Q: What does r2SCAN+rVV10 give for a free-standing (110) film of 12 cation layers cut from rock salt (Fm-3m) MgO (bare) (remark: not checked against measurements)?
A: The mean bond length in cation plane 1 from each surface, averaged over both sides is 2.038 Å, the mean bond length in cation plane 2 from each surface, averaged over both sides is 2.077 Å, the mean bond length in cation plane 3 from each surface, averaged over both sides is 2.096 Å, the mean bond length in cation plane 4 from each surface, averaged over both sides is 2.092 Å, the mean bond length in cation plane 5 from each surface, averaged over both sides is 2.094 Å and the mean bond length in cation plane 6 from each surface, averaged over both sides is 2.093 Å.

Q: What does rev-vdW-DF2 give for HI* + O* → OH* + I* on an Si-terminated CoSi2(111) slab?
A: The length of the breaking I-H bond in the transition state is 1.64 Å, the H···O distance in the TS geometry (bond making) is 2.85 Å, the magnitude of the TS imaginary frequency with the slab atoms held fixed is 199 cm^-1, the transition-state net Bader charge of the adsorbate is -1.34 e and the ZPE correction to the forward barrier is -0.02 eV.

Q: What does DFT-r2SCAN give for Y replacing In in InAl7N8 (Cm) (an ordered alloy)?
A: The net atomic charge of Y from Bader analysis, defect charge state 0 is 1.95 e.

Task: estimate the r2SCAN+rVV10 result for yttrium-doped wurtzite Ga0.75Sc0.25N (8.33% of cation sites) (stress-free, one quasi-random Ga32Sc12Y4N48 cell, uniform polarization reversal through the layered hexagonal structure) (remark: not checked against measurements).
Answer: polarisation switching barrier 219.8 meV per formula unit and relative energy of the reversed state (initial state = 0, dopants not redistributed) 9.3 meV per formula unit